Relaxed structures from a DFT study of Mn substituting for Al at the coincidence interface of RuAl(110) with N-terminated TiN(111)

They can include metastable forms and reference structures, such as a clean host or a free molecule. Learned potentials proposed many of the starting structures, and made any amorphous part.

A periodic cell (Al77MnN84Ru78Ti63, net moment 1.8 μB), relaxed in r2SCAN with the first 68 atoms held:
303
Lattice="-2.9827 8.4365 0 -17.8964 -4.2182 0 0.0428 -0.6317 20.9972" pbc="T T T"
Ti -6.276 -0.769 17.341
Ti -1.321 0.802 17.264
Ti -15.205 1.019 17.34
Ti -4.257 1.421 17.283
Ti -18.213 1.636 17.342
Ti -11.225 5.445 17.327
Ti -3.301 6.458 17.33
Ti -16.229 -4.036 17.393
Ti -11.24 -2.417 17.398
Ti -17.233 -1.185 17.447
Ti -9.238 -0.168 17.371
Ti -12.188 0.432 17.402
Ti -7.21 2.055 17.411
Ti -16.2 3.789 17.416
Ti -5.223 4.242 17.444
Ti -8.235 4.855 17.353
Ti -6.272 7.06 17.384
Ti -14.247 -1.791 17.511
Ti -10.185 2.658 17.452
Ti -13.209 3.204 17.458
Ti -2.273 3.633 17.485
N -17.883 -4.485 18.329
N -19.894 1.172 18.316
N -3.921 3.05 18.325
N -17.866 3.3 18.32
N -6.909 3.782 18.322
N -18.877 -1.853 18.401
N -2.942 0.342 18.428
N -14.887 2.618 18.404
N -9.933 4.431 18.433
N -4.916 5.973 18.383
N -15.898 -2.361 18.492
N -10.828 -0.698 18.526
N -16.986 0.495 18.493
N -5.899 0.877 18.505
N -8.864 1.602 18.53
N -11.845 2.06 18.506
N -12.892 4.904 18.521
N -12.853 -2.908 18.565
N -7.933 -1.406 18.616
N -13.88 -0.031 18.613
N -7.905 6.545 18.618
Ru -12.301 -0.96 19.931
Ru -15.267 -0.964 19.99
Ru -9.402 -0.799 20.03
Ru -6.415 -0.804 19.986
Al -1.974 1.276 20.005
Ru -18.279 -0.886 20.083
Ru -3.489 -0.833 20.1
Al -13.861 1.266 20.127
Ru -9.4 3.31 20.069
Ru -12.399 3.364 20.076
Al -10.833 5.459 20.068
Al -16.813 -3.007 20.161
Al -10.811 -3.02 20.215
Al -19.839 1.221 20.199
Al -16.813 1.253 20.227
Al -10.934 1.277 20.153
Al -7.927 1.266 20.227
Al -4.974 1.277 20.187
Ru -18.278 3.332 20.22
Ru -3.528 3.348 20.229
Ru -15.349 3.351 20.187
Ru -6.46 3.392 20.171
Al -7.901 5.463 20.235
Al -4.966 5.511 20.235
Ru -3.383 7.598 20.181
Al -13.825 -3.034 20.267
Ru -18.413 -2.356 1.167
Ru -15.414 -2.358 1.215
Ru -12.383 -2.333 1.228
Al -16.876 -0.252 1.246
Al -13.911 -0.257 1.247
Ru -15.366 1.837 1.181
Ru -12.413 1.835 1.159
Ru -9.448 1.834 1.209
Ru -18.372 1.866 1.206
Ru -6.46 1.866 1.219
Ru -3.458 1.895 1.181
Al -13.866 3.973 1.249
Al -10.92 3.966 1.208
Ru -12.385 6.113 1.184
Ru -9.461 6.098 1.152
Ru -6.48 6.096 1.247
Ru -3.48 6.083 1.212
Al -10.931 -0.243 1.268
Al -7.914 -0.239 1.278
Al -4.967 -0.229 1.271
Al -2.028 -0.238 1.26
Al -19.903 3.971 1.307
Al -16.864 3.974 1.318
Al -7.978 3.973 1.276
Al -4.991 3.987 1.347
Al -1.935 3.985 1.266
Al -16.916 -2.353 3.327
Al -13.911 -2.354 3.328
Al -10.898 -2.353 3.336
Ru -15.406 -0.244 3.34
Ru -12.417 -0.25 3.35
Al -19.874 1.874 3.341
Al -16.883 1.871 3.327
Al -13.901 1.862 3.322
Al -10.937 1.862 3.33
Al -7.939 1.865 3.342
Al -4.948 1.874 3.34
Al -1.991 1.871 3.329
Ru -12.405 3.976 3.326
Ru -9.45 3.971 3.332
Al -10.911 6.084 3.317
Al -7.972 6.083 3.332
Al -4.964 6.084 3.344
Ru -9.425 -0.251 3.364
Ru -18.382 -0.242 3.352
Ru -6.447 -0.239 3.353
Ru -3.48 -0.235 3.357
Ru -18.384 3.98 3.368
Ru -15.38 3.98 3.356
Ru -6.469 3.973 3.377
Ru -3.458 3.976 3.37
Ru -3.491 8.201 3.358
Ru -15.395 -2.353 5.431
Ru -18.407 -2.347 5.447
Ru -12.43 1.87 5.44
Ru -9.418 1.867 5.43
Ru -9.448 6.083 5.449
Ru -6.462 6.089 5.44
Ru -12.388 -2.354 5.452
Ru -9.435 -2.359 5.458
Al -16.9 -0.244 5.473
Al -13.915 -0.242 5.455
Al -10.924 -0.24 5.456
Al -7.918 -0.239 5.47
Al -4.973 -0.241 5.476
Al -2.006 -0.238 5.465
Ru -18.382 1.872 5.458
Ru -15.408 1.873 5.451
Ru -6.438 1.872 5.469
Ru -3.483 1.875 5.48
Al -19.881 3.983 5.461
Al -16.87 3.982 5.471
Al -13.899 3.973 5.471
Al -10.938 3.968 5.46
Al -7.954 3.98 5.462
Al -4.953 3.983 5.473
Al -1.986 3.983 5.48
Ru -3.473 6.09 5.457
Al -16.918 -2.349 7.479
Al -13.876 -2.343 7.493
Al -10.892 1.85 7.454
Al -13.957 1.869 7.533
Al -7.904 1.878 7.526
Al -10.926 6.073 7.536
Al -7.977 6.081 7.521
Al -4.957 6.088 7.535
Mn -10.899 -2.372 7.554
Ru -9.42 -0.267 7.555
Ru -6.434 -0.253 7.649
Ru -3.506 -0.271 7.615
Ru -0.52 -0.26 7.572
Ru -18.42 -0.214 7.619
Ru -15.406 -0.238 7.594
Ru -12.408 -0.243 7.573
Al -19.873 1.883 7.553
Al -16.92 1.865 7.551
Al -4.968 1.876 7.593
Al -2.023 1.868 7.553
Ru -18.364 3.983 7.583
Ru -15.371 3.988 7.628
Ru -12.441 3.969 7.617
Ru -9.436 3.978 7.585
Ru -6.44 4.01 7.592
Ru -3.475 4.008 7.642
Al -19.913 4.028 9.53
Ru -18.39 -2.358 9.607
Ru -12.466 -2.367 9.616
Ru -15.462 -2.336 9.575
Al -16.925 -0.257 9.569
Al -10.893 -0.293 9.556
Al -7.947 -0.252 9.568
Al -13.9 -0.215 9.596
Al -2.051 -0.205 9.579
Ru -9.381 1.817 9.621
Ru -12.317 1.871 9.554
Al -10.877 3.934 9.613
Al -7.919 3.944 9.57
Al -4.91 3.933 9.645
Al -16.925 4.01 9.641
Ru -9.395 -2.39 9.696
Al -5.014 -0.249 9.728
Ru -3.445 1.845 9.72
Ru -15.462 1.89 9.706
Ru -6.441 1.902 9.726
Al -1.983 3.945 9.67
Ru -18.472 1.959 9.802
Al -13.88 3.949 9.793
Ru -9.434 6.014 9.811
Ru -6.443 6.009 9.766
Ru -3.544 6.171 9.864
N -7.933 -1.338 11.183
N -0.005 -0.322 11.233
N -1.961 5.24 11.181
N -7.913 6.613 11.181
N -2.95 0.302 11.274
N -16.752 0.49 11.306
N -3.996 3.148 11.291
N -17.84 3.348 11.305
N -6.979 3.603 11.267
N -9.944 4.329 11.289
N -5.016 5.903 11.268
N -18.85 -1.63 11.391
N -10.919 -0.772 11.406
N -5.911 0.775 11.362
N -14.86 2.84 11.395
N -12.893 4.861 11.37
N -12.861 -2.978 11.466
N -15.872 -2.314 11.477
N -13.847 -0.186 11.48
N -8.932 1.419 11.471
N -11.921 2.152 11.468
Ti -13.567 1.573 12.306
Ti -2.631 2.002 12.338
Ti -16.506 2.171 12.349
Ti -5.656 2.547 12.343
Ti -19.489 2.779 12.289
Ti -14.525 -3.412 12.4
Ti -17.538 -2.802 12.381
Ti -9.568 -1.856 12.416
Ti -7.607 0.348 12.444
Ti -10.618 0.962 12.35
Ti -8.632 3.148 12.383
Ti -3.652 4.774 12.394
Ti -6.603 5.372 12.425
Ti -4.601 7.623 12.395
Ti -12.538 -1.256 12.457
Ti -15.525 -0.648 12.457
Ti -4.617 -0.238 12.467
Ti -18.531 -0.032 12.456
Ti -11.586 3.783 12.512
Ti -14.519 4.399 12.542
Ti -9.564 5.975 12.457
N -1.314 0.844 13.639
N -18.191 1.663 13.63
N -2.295 3.66 13.647
N -5.278 4.23 13.636
N -3.288 6.455 13.607
N -6.276 7.036 13.64
N -16.22 -4.014 13.669
N -11.216 -2.379 13.749
N -14.207 -1.807 13.744
N -17.197 -1.177 13.692
N -6.276 -0.795 13.685
N -9.248 -0.19 13.717
N -12.22 0.424 13.738
N -15.2 1.045 13.697
N -4.285 1.443 13.655
N -7.26 2.022 13.68
N -10.235 2.624 13.714
N -13.209 3.223 13.744
N -16.202 3.836 13.736
N -8.251 4.834 13.65
N -11.226 5.462 13.694
Ti -17.865 -4.544 14.817
Ti -2.968 0.263 14.841
Ti -15.881 -2.306 14.932
Ti -18.878 -1.711 14.867
Ti -7.904 -1.326 14.909
Ti -10.86 -0.724 14.929
Ti -13.871 -0.133 14.935
Ti -16.87 0.494 14.898
Ti -5.947 0.878 14.888
Ti -19.864 1.119 14.858
Ti -8.912 1.496 14.928
Ti -11.9 2.095 14.937
Ti -14.859 2.695 14.93
Ti -3.942 3.111 14.857
Ti -17.856 3.292 14.864
Ti -6.929 3.709 14.868
Ti -9.894 4.326 14.908
Ti -4.981 5.93 14.866
Ti -7.938 6.53 14.889
Ti -12.89 -2.906 14.98
Ti -12.873 4.942 14.956
N -1.642 -0.852 16.046
N -14.533 -3.434 16.127
N -17.536 -2.85 16.061
N -4.616 -0.258 16.103
N -18.537 -0.059 16.1
N -7.59 0.371 16.145
N -13.546 1.545 16.149
N -2.631 1.979 16.052
N -16.541 2.164 16.105
N -5.605 2.58 16.08
N -19.529 2.794 16.052
N -8.581 3.184 16.116
N -11.556 3.762 16.14
N -3.62 4.778 16.056
N -6.593 5.396 16.08
N -9.565 6 16.111
N -9.566 -1.83 16.155
N -12.554 -1.249 16.189
N -15.545 -0.675 16.166
N -10.563 0.975 16.159
N -14.528 4.361 16.157

A periodic cell (Al77MnN84Ru78Ti63, net moment 2.1 μB), relaxed in r2SCAN with the first 68 atoms held:
303
Lattice="-2.9827 8.4365 0 -17.8964 -4.2182 0 0.0428 -0.6317 20.9972" pbc="T T T"
Ti -6.276 -0.769 17.341
Ti -1.321 0.802 17.264
Ti -15.205 1.019 17.34
Ti -4.257 1.421 17.283
Ti -18.213 1.636 17.342
Ti -11.225 5.445 17.327
Ti -3.301 6.458 17.33
Ti -16.229 -4.036 17.393
Ti -11.24 -2.417 17.398
Ti -17.233 -1.185 17.447
Ti -9.238 -0.168 17.371
Ti -12.188 0.432 17.402
Ti -7.21 2.055 17.411
Ti -16.2 3.789 17.416
Ti -5.223 4.242 17.444
Ti -8.235 4.855 17.353
Ti -6.272 7.06 17.384
Ti -14.247 -1.791 17.511
Ti -10.185 2.658 17.452
Ti -13.209 3.204 17.458
Ti -2.273 3.633 17.485
N -17.883 -4.485 18.329
N -19.894 1.172 18.316
N -3.921 3.05 18.325
N -17.866 3.3 18.32
N -6.909 3.782 18.322
N -18.877 -1.853 18.401
N -2.942 0.342 18.428
N -14.887 2.618 18.404
N -9.933 4.431 18.433
N -4.916 5.973 18.383
N -15.898 -2.361 18.492
N -10.828 -0.698 18.526
N -16.986 0.495 18.493
N -5.899 0.877 18.505
N -8.864 1.602 18.53
N -11.845 2.06 18.506
N -12.892 4.904 18.521
N -12.853 -2.908 18.565
N -7.933 -1.406 18.616
N -13.88 -0.031 18.613
N -7.905 6.545 18.618
Ru -12.301 -0.96 19.931
Ru -15.267 -0.964 19.99
Ru -9.402 -0.799 20.03
Ru -6.415 -0.804 19.986
Al -1.974 1.276 20.005
Ru -18.279 -0.886 20.083
Ru -3.489 -0.833 20.1
Al -13.861 1.266 20.127
Ru -9.4 3.31 20.069
Ru -12.399 3.364 20.076
Al -10.833 5.459 20.068
Al -16.813 -3.007 20.161
Al -10.811 -3.02 20.215
Al -19.839 1.221 20.199
Al -16.813 1.253 20.227
Al -10.934 1.277 20.153
Al -7.927 1.266 20.227
Al -4.974 1.277 20.187
Ru -18.278 3.332 20.22
Ru -3.528 3.348 20.229
Ru -15.349 3.351 20.187
Ru -6.46 3.392 20.171
Al -7.901 5.463 20.235
Al -4.966 5.511 20.235
Ru -3.383 7.598 20.181
Al -13.825 -3.034 20.267
Ru -18.415 -2.354 1.162
Ru -15.412 -2.355 1.218
Ru -12.383 -2.33 1.227
Al -16.876 -0.25 1.248
Al -13.91 -0.256 1.249
Ru -15.366 1.837 1.182
Ru -12.413 1.835 1.158
Ru -9.448 1.838 1.208
Ru -18.373 1.869 1.207
Ru -6.46 1.868 1.219
Ru -3.458 1.897 1.181
Al -13.866 3.974 1.247
Al -10.92 3.968 1.206
Ru -12.383 6.116 1.181
Ru -9.462 6.1 1.154
Ru -6.48 6.097 1.246
Ru -3.479 6.086 1.212
Al -10.93 -0.241 1.264
Al -7.913 -0.235 1.277
Al -4.967 -0.227 1.271
Al -2.029 -0.237 1.258
Al -19.901 3.974 1.307
Al -16.864 3.976 1.321
Al -7.979 3.976 1.275
Al -4.989 3.99 1.346
Al -1.936 3.988 1.266
Al -16.929 -2.348 3.312
Al -13.898 -2.348 3.338
Al -10.89 -2.349 3.325
Ru -15.405 -0.245 3.346
Ru -12.414 -0.245 3.349
Al -19.872 1.881 3.341
Al -16.883 1.874 3.328
Al -13.905 1.868 3.321
Al -10.936 1.864 3.327
Al -7.937 1.87 3.342
Al -4.948 1.879 3.339
Al -1.991 1.877 3.328
Ru -12.405 3.973 3.32
Ru -9.451 3.976 3.331
Al -10.92 6.088 3.328
Al -7.971 6.087 3.331
Al -4.964 6.089 3.344
Ru -18.383 -0.234 3.352
Ru -9.425 -0.239 3.357
Ru -6.448 -0.235 3.352
Ru -3.48 -0.231 3.357
Ru -18.382 3.994 3.375
Ru -15.377 3.986 3.358
Ru -6.469 3.978 3.376
Ru -3.458 3.981 3.37
Ru -3.493 8.205 3.355
Ru -9.435 -2.351 5.446
Ru -18.4 -2.338 5.445
Ru -15.39 -2.347 5.438
Ru -12.426 1.872 5.433
Ru -9.42 1.878 5.424
Ru -9.442 6.09 5.447
Ru -6.461 6.096 5.441
Ru -12.405 -2.348 5.456
Al -16.904 -0.231 5.467
Al -13.911 -0.24 5.46
Al -10.92 -0.233 5.453
Al -7.92 -0.234 5.469
Al -4.971 -0.233 5.473
Al -2.003 -0.229 5.465
Ru -18.385 1.885 5.462
Ru -15.404 1.877 5.454
Ru -6.438 1.878 5.469
Ru -3.482 1.883 5.478
Al -19.888 3.99 5.457
Al -16.867 3.987 5.477
Al -13.896 3.978 5.47
Al -10.942 3.978 5.462
Al -7.951 3.985 5.459
Al -4.954 3.991 5.472
Al -1.985 3.99 5.481
Ru -3.474 6.097 5.456
Al -16.909 -2.334 7.474
Mn -13.886 -2.344 7.523
Al -10.889 -2.345 7.55
Al -13.944 1.86 7.529
Al -10.894 1.875 7.456
Al -7.91 1.878 7.525
Al -2.023 1.88 7.549
Al -10.925 6.081 7.528
Al -7.974 6.09 7.522
Al -4.955 6.096 7.535
Ru -3.501 -0.264 7.613
Ru -18.413 -0.198 7.616
Ru -15.407 -0.235 7.576
Ru -12.414 -0.243 7.579
Ru -9.413 -0.243 7.554
Ru -6.429 -0.247 7.645
Ru -0.516 -0.248 7.573
Al -19.883 1.886 7.553
Al -16.915 1.896 7.552
Al -4.968 1.882 7.593
Ru -18.372 4.002 7.573
Ru -15.382 4.002 7.63
Ru -12.44 3.96 7.618
Ru -9.428 3.989 7.582
Ru -6.439 4.016 7.592
Ru -3.477 4.016 7.641
Al -19.915 4.044 9.534
Ru -12.463 -2.361 9.635
Ru -18.391 -2.335 9.601
Ru -15.472 -2.322 9.57
Al -10.88 -0.28 9.557
Al -16.92 -0.234 9.568
Al -13.912 -0.222 9.591
Al -7.945 -0.244 9.564
Al -2.048 -0.191 9.576
Ru -9.381 1.829 9.627
Ru -12.319 1.863 9.565
Al -10.878 3.939 9.607
Al -4.91 3.942 9.648
Al -16.933 4.026 9.642
Al -7.915 3.952 9.573
Ru -9.376 -2.382 9.701
Al -5.013 -0.242 9.726
Ru -15.454 1.898 9.694
Ru -6.441 1.908 9.726
Ru -3.443 1.853 9.718
Al -1.985 3.96 9.661
Ru -18.477 1.977 9.789
Al -13.871 3.944 9.79
Ru -9.431 6.019 9.809
Ru -6.441 6.021 9.765
Ru -3.544 6.187 9.869
N -7.937 -1.336 11.177
N -0.002 -0.334 11.24
N -1.955 5.236 11.18
N -7.914 6.61 11.182
N -2.949 0.303 11.273
N -16.756 0.479 11.321
N -3.995 3.147 11.291
N -17.835 3.344 11.307
N -6.979 3.602 11.269
N -9.944 4.327 11.287
N -5.016 5.896 11.27
N -18.849 -1.642 11.396
N -10.928 -0.776 11.402
N -5.91 0.775 11.359
N -14.861 2.832 11.397
N -12.901 4.86 11.366
N -12.866 -2.983 11.469
N -15.863 -2.329 11.487
N -13.843 -0.187 11.479
N -8.931 1.419 11.473
N -11.922 2.15 11.472
Ti -10.618 0.958 12.349
Ti -13.566 1.57 12.316
Ti -2.63 2.001 12.339
Ti -5.655 2.546 12.343
Ti -19.486 2.771 12.284
Ti -14.52 -3.425 12.415
Ti -17.529 -2.806 12.37
Ti -9.567 -1.858 12.415
Ti -15.519 -0.652 12.447
Ti -7.607 0.348 12.444
Ti -16.503 2.166 12.354
Ti -8.633 3.149 12.383
Ti -3.65 4.77 12.394
Ti -6.602 5.37 12.425
Ti -4.601 7.619 12.393
Ti -12.538 -1.258 12.466
Ti -4.617 -0.24 12.466
Ti -18.525 -0.038 12.458
Ti -11.585 3.781 12.511
Ti -14.519 4.396 12.539
Ti -9.564 5.974 12.455
N -1.312 0.839 13.64
N -18.192 1.658 13.632
N -2.294 3.656 13.648
N -5.278 4.228 13.637
N -3.287 6.452 13.607
N -6.275 7.034 13.64
N -16.221 -4.021 13.674
N -11.216 -2.381 13.749
N -14.207 -1.809 13.747
N -17.196 -1.183 13.692
N -6.276 -0.796 13.684
N -9.249 -0.192 13.714
N -12.22 0.423 13.738
N -15.2 1.039 13.699
N -4.285 1.441 13.655
N -7.26 2.02 13.68
N -10.236 2.623 13.714
N -13.209 3.222 13.744
N -16.201 3.832 13.738
N -8.251 4.833 13.65
N -11.226 5.461 13.691
Ti -17.864 -4.547 14.816
Ti -2.972 0.26 14.843
Ti -15.881 -2.308 14.934
Ti -18.88 -1.715 14.87
Ti -7.904 -1.326 14.907
Ti -10.861 -0.725 14.927
Ti -13.871 -0.135 14.937
Ti -16.867 0.49 14.898
Ti -5.947 0.877 14.887
Ti -19.864 1.114 14.86
Ti -8.914 1.495 14.927
Ti -11.899 2.093 14.938
Ti -14.86 2.696 14.93
Ti -3.941 3.109 14.857
Ti -17.855 3.287 14.867
Ti -6.929 3.707 14.868
Ti -9.896 4.327 14.907
Ti -4.982 5.927 14.867
Ti -7.938 6.53 14.887
Ti -12.889 -2.909 14.982
Ti -12.873 4.94 14.954
N -1.642 -0.853 16.046
N -14.532 -3.436 16.128
N -17.535 -2.852 16.061
N -4.616 -0.259 16.104
N -18.537 -0.061 16.099
N -7.591 0.37 16.145
N -13.546 1.544 16.149
N -2.631 1.977 16.052
N -16.54 2.161 16.106
N -5.606 2.579 16.08
N -19.53 2.792 16.052
N -8.582 3.183 16.115
N -11.556 3.762 16.14
N -3.62 4.777 16.056
N -6.594 5.394 16.08
N -9.566 6 16.111
N -9.566 -1.83 16.155
N -12.554 -1.25 16.19
N -15.545 -0.677 16.167
N -10.563 0.975 16.16
N -14.527 4.359 16.158

A periodic cell (Al77MnN84Ru78Ti63, net moment 2.9 μB), relaxed in r2SCAN with the first 68 atoms held:
303
Lattice="-2.9827 8.4365 0 -17.8964 -4.2182 0 0.0428 -0.6317 20.9972" pbc="T T T"
Ti -6.276 -0.769 17.341
Ti -1.321 0.802 17.264
Ti -15.205 1.019 17.34
Ti -4.257 1.421 17.283
Ti -18.213 1.636 17.342
Ti -11.225 5.445 17.327
Ti -3.301 6.458 17.33
Ti -16.229 -4.036 17.393
Ti -11.24 -2.417 17.398
Ti -17.233 -1.185 17.447
Ti -9.238 -0.168 17.371
Ti -12.188 0.432 17.402
Ti -7.21 2.055 17.411
Ti -16.2 3.789 17.416
Ti -5.223 4.242 17.444
Ti -8.235 4.855 17.353
Ti -6.272 7.06 17.384
Ti -14.247 -1.791 17.511
Ti -10.185 2.658 17.452
Ti -13.209 3.204 17.458
Ti -2.273 3.633 17.485
N -17.883 -4.485 18.329
N -19.894 1.172 18.316
N -3.921 3.05 18.325
N -17.866 3.3 18.32
N -6.909 3.782 18.322
N -18.877 -1.853 18.401
N -2.942 0.342 18.428
N -14.887 2.618 18.404
N -9.933 4.431 18.433
N -4.916 5.973 18.383
N -15.898 -2.361 18.492
N -10.828 -0.698 18.526
N -16.986 0.495 18.493
N -5.899 0.877 18.505
N -8.864 1.602 18.53
N -11.845 2.06 18.506
N -12.892 4.904 18.521
N -12.853 -2.908 18.565
N -7.933 -1.406 18.616
N -13.88 -0.031 18.613
N -7.905 6.545 18.618
Ru -12.301 -0.96 19.931
Ru -15.267 -0.964 19.99
Ru -9.402 -0.799 20.03
Ru -6.415 -0.804 19.986
Al -1.974 1.276 20.005
Ru -18.279 -0.886 20.083
Ru -3.489 -0.833 20.1
Al -13.861 1.266 20.127
Ru -9.4 3.31 20.069
Ru -12.399 3.364 20.076
Al -10.833 5.459 20.068
Al -16.813 -3.007 20.161
Al -10.811 -3.02 20.215
Al -19.839 1.221 20.199
Al -16.813 1.253 20.227
Al -10.934 1.277 20.153
Al -7.927 1.266 20.227
Al -4.974 1.277 20.187
Ru -18.278 3.332 20.22
Ru -3.528 3.348 20.229
Ru -15.349 3.351 20.187
Ru -6.46 3.392 20.171
Al -7.901 5.463 20.235
Al -4.966 5.511 20.235
Ru -3.383 7.598 20.181
Al -13.825 -3.034 20.267
Ru -18.412 -2.359 1.167
Ru -15.412 -2.361 1.219
Ru -12.383 -2.337 1.228
Al -16.875 -0.256 1.246
Al -13.91 -0.262 1.246
Ru -15.365 1.831 1.18
Ru -12.413 1.831 1.157
Ru -9.448 1.833 1.208
Ru -18.372 1.863 1.206
Ru -6.46 1.862 1.219
Ru -3.457 1.892 1.181
Al -13.865 3.97 1.244
Al -10.92 3.964 1.205
Ru -12.386 6.111 1.185
Ru -9.462 6.095 1.154
Ru -6.479 6.092 1.246
Ru -3.48 6.079 1.211
Al -10.931 -0.246 1.264
Al -7.914 -0.241 1.277
Al -4.967 -0.232 1.271
Al -2.028 -0.241 1.259
Al -19.903 3.968 1.305
Al -16.864 3.97 1.317
Al -7.977 3.97 1.274
Al -4.99 3.983 1.346
Al -1.934 3.982 1.266
Al -16.917 -2.36 3.326
Al -13.9 -2.361 3.343
Al -10.9 -2.362 3.338
Ru -15.404 -0.252 3.341
Ru -12.416 -0.253 3.345
Al -19.873 1.867 3.339
Al -16.883 1.863 3.326
Al -13.902 1.854 3.321
Al -10.936 1.852 3.33
Al -7.938 1.858 3.342
Al -4.947 1.867 3.339
Al -1.99 1.865 3.329
Ru -15.377 3.967 3.348
Ru -12.405 3.96 3.317
Ru -9.449 3.964 3.327
Al -10.918 6.076 3.326
Al -7.97 6.076 3.33
Al -4.964 6.077 3.345
Ru -9.427 -0.253 3.36
Ru -18.38 -0.249 3.352
Ru -6.448 -0.246 3.353
Ru -3.478 -0.242 3.356
Ru -18.385 3.974 3.363
Ru -6.467 3.966 3.376
Ru -3.457 3.969 3.369
Ru -3.491 8.194 3.356
Ru -18.406 -2.358 5.449
Ru -15.404 -2.361 5.431
Ru -12.397 -2.367 5.449
Ru -9.424 -2.369 5.445
Ru -15.404 1.861 5.449
Ru -12.431 1.859 5.438
Ru -9.42 1.86 5.426
Al -10.933 3.96 5.447
Ru -9.438 6.076 5.446
Ru -6.46 6.079 5.441
Al -16.9 -0.252 5.473
Al -13.909 -0.257 5.462
Al -10.926 -0.251 5.459
Al -7.919 -0.249 5.47
Al -4.968 -0.248 5.473
Al -2.004 -0.248 5.464
Ru -18.382 1.861 5.457
Ru -6.436 1.863 5.468
Ru -3.48 1.866 5.48
Al -19.882 3.972 5.456
Al -16.876 3.971 5.454
Al -13.896 3.964 5.462
Al -7.952 3.968 5.458
Al -4.951 3.974 5.473
Al -1.985 3.972 5.48
Ru -3.471 6.079 5.455
Al -16.92 -2.365 7.486
Al -13.887 -2.356 7.489
Al -10.871 -2.365 7.546
Al -13.961 1.847 7.544
Al -10.899 1.844 7.458
Al -16.911 1.861 7.549
Al -7.907 1.861 7.523
Al -10.915 6.063 7.524
Al -7.974 6.069 7.522
Al -4.955 6.073 7.535
Ru -15.415 -0.255 7.595
Ru -9.406 -0.262 7.559
Ru -6.424 -0.264 7.644
Ru -3.5 -0.282 7.615
Ru -0.517 -0.276 7.57
Ru -18.419 -0.226 7.62
Ru -12.408 -0.25 7.605
Al -19.869 1.869 7.553
Al -4.965 1.865 7.592
Al -2.018 1.855 7.556
Ru -12.439 3.935 7.619
Ru -18.363 3.969 7.574
Ru -15.369 3.972 7.627
Ru -9.434 3.965 7.576
Ru -6.44 3.997 7.591
Ru -3.471 3.995 7.643
Al -19.907 4.01 9.526
Ru -18.387 -2.384 9.615
Ru -15.456 -2.354 9.579
Ru -12.467 -2.409 9.607
Al -16.932 -0.29 9.57
Al -10.874 -0.317 9.575
Al -7.936 -0.256 9.563
Al -13.908 -0.234 9.606
Al -2.05 -0.222 9.582
Ru -9.381 1.808 9.623
Ru -12.317 1.866 9.571
Al -10.868 3.923 9.614
Al -7.919 3.932 9.567
Al -4.907 3.921 9.642
Al -16.928 3.982 9.637
Ru -9.362 -2.416 9.69
Al -5.009 -0.26 9.726
Ru -3.443 1.833 9.722
Ru -15.482 1.862 9.719
Ru -6.439 1.891 9.724
Al -1.978 3.925 9.676
Ru -18.473 1.94 9.808
Mn -13.887 3.937 9.787
Ru -9.429 6.005 9.81
Ru -6.44 5.995 9.766
Ru -3.541 6.153 9.862
N -7.94 -1.338 11.175
N -0.009 -0.313 11.226
N -1.966 5.24 11.181
N -7.91 6.614 11.179
N -2.95 0.3 11.275
N -16.747 0.499 11.287
N -3.997 3.145 11.29
N -17.846 3.348 11.306
N -6.978 3.605 11.264
N -9.938 4.33 11.293
N -5.013 5.907 11.268
N -18.853 -1.623 11.388
N -10.924 -0.757 11.428
N -5.911 0.775 11.364
N -14.872 2.816 11.402
N -12.875 4.886 11.378
N -12.877 -2.954 11.47
N -15.876 -2.309 11.476
N -13.848 -0.182 11.486
N -8.932 1.426 11.476
N -11.912 2.147 11.477
Ti -13.575 1.579 12.309
Ti -2.635 2.002 12.338
Ti -5.656 2.548 12.344
Ti -19.498 2.784 12.288
Ti -14.533 -3.411 12.405
Ti -17.542 -2.797 12.383
Ti -9.57 -1.841 12.426
Ti -7.605 0.354 12.442
Ti -10.614 0.968 12.359
Ti -16.513 2.177 12.353
Ti -8.629 3.152 12.386
Ti -3.652 4.774 12.395
Ti -6.601 5.374 12.427
Ti -4.604 7.625 12.399
Ti -12.539 -1.248 12.468
Ti -15.528 -0.646 12.457
Ti -4.617 -0.238 12.467
Ti -18.541 -0.029 12.456
Ti -11.59 3.794 12.506
Ti -14.52 4.411 12.506
Ti -9.564 5.977 12.457
N -1.315 0.847 13.639
N -18.193 1.664 13.631
N -2.296 3.661 13.646
N -5.278 4.231 13.636
N -3.288 6.457 13.606
N -6.276 7.037 13.641
N -16.223 -4.012 13.668
N -11.219 -2.38 13.747
N -14.21 -1.804 13.746
N -17.198 -1.172 13.69
N -6.277 -0.794 13.685
N -9.245 -0.187 13.722
N -12.222 0.428 13.745
N -15.203 1.046 13.701
N -4.285 1.443 13.656
N -7.26 2.024 13.681
N -10.235 2.628 13.719
N -13.213 3.229 13.738
N -16.202 3.841 13.731
N -8.251 4.836 13.651
N -11.223 5.464 13.697
Ti -17.866 -4.542 14.817
Ti -2.968 0.264 14.841
Ti -15.883 -2.305 14.934
Ti -18.878 -1.708 14.867
Ti -7.903 -1.324 14.912
Ti -10.862 -0.724 14.934
Ti -13.873 -0.132 14.94
Ti -16.87 0.496 14.9
Ti -5.947 0.879 14.887
Ti -19.865 1.121 14.859
Ti -8.91 1.496 14.93
Ti -11.9 2.095 14.94
Ti -14.861 2.701 14.925
Ti -3.941 3.113 14.857
Ti -17.859 3.293 14.865
Ti -6.929 3.71 14.869
Ti -9.894 4.328 14.908
Ti -4.981 5.931 14.866
Ti -7.936 6.531 14.888
Ti -12.889 -2.906 14.974
Ti -12.874 4.943 14.953
N -1.642 -0.851 16.047
N -14.534 -3.433 16.127
N -17.537 -2.849 16.062
N -4.615 -0.257 16.104
N -18.538 -0.058 16.1
N -7.589 0.371 16.147
N -13.547 1.548 16.148
N -2.632 1.98 16.053
N -16.541 2.166 16.105
N -5.604 2.581 16.08
N -19.53 2.795 16.052
N -8.581 3.184 16.117
N -11.557 3.764 16.14
N -3.62 4.779 16.057
N -6.593 5.396 16.08
N -9.564 6.001 16.112
N -9.566 -1.83 16.156
N -12.555 -1.249 16.19
N -15.547 -0.674 16.167
N -10.564 0.977 16.16
N -14.529 4.362 16.156
